* Mo$_6$BaO$_{12}$ [R-3, #148]: HSE06 computed least direct gap 2.53 eV, computed band gap with spin-orbit coupling 2.36 eV
* Ra$_2$SiSb$_4$ [I-42d, #122]: HSE06 computed least direct gap 0.87 eV